Formula & Symmetry & Theory & Result & experiment \\
\hline
As$_8$BeCd$_2$Zn & P1 & r2SCAN+rVV10 & ρ 5.21 g/cm³; decomposition energy (negative if stable) 53 meV/atom; atomization energy per atom 2.85 eV/atom & - \\
Ba3ScTe5 & P63/mcm & r2SCAN+rVV10 & ρ 5.89 g/cm³; decomposition energy (negative if stable) 0 meV/atom; atomization energy per atom 4.41 eV/atom; D(E$_F$) 0.19 per eV per atom & - \\
FeSeTe & Pmn2$_1$ & r2SCAN+rVV10 & ρ 7.82 g/cm³; decomposition energy (negative if stable) 61 meV/atom; atomization energy per atom 3.57 eV/atom & - \\
Mo2Ge3 & P-4c2 & r2SCAN meta-GGA & ρ 8.14 g/cm³; atomization energy per atom 4.50 eV/atom; D(E$_F$) 0.379 per eV per atom & - \\
Bi$_8$Co$_5$CuIr$_4$Sn$_2$Zr$_{10}$ & P2 & r2SCAN meta-GGA & ρ 10.51 g/cm³; atomization energy per atom 5.16 eV/atom & - \\
InNaTe$_2$ & Ibam & r2SCAN+rVV10 & ρ 5.27 g/cm³; atomization energy per atom 2.93 eV/atom & - \\
scheelite-type MoO$_4$Sr & - & r2SCAN meta-GGA & ρ 4.69 g/cm³; atomization energy per atom 5.90 eV/atom & density = 4.662 g/cm³ (scheelite) \\
CuLaO$_2$ & Pnma & r2SCAN meta-GGA & ρ 5.98 g/cm³; decomposition energy (negative if stable) 12 meV/atom; atomization energy per atom 5.88 eV/atom & - \\